First-principles data

ScAl7N8 (space group Cm, monoclinic), chlorine interstitial, atomically ordered alloy | DD-RSH-CAM (remark: the guest may have taken a host atom's site) | nearest-neighbor Cl-Al distance (charge state +4) 2.30 angstrom | nearest-neighbor Cl-Al distance (charge state +3) 2.29 angstrom | nearest-neighbor Cl-Al distance (charge state +2) 2.30 angstrom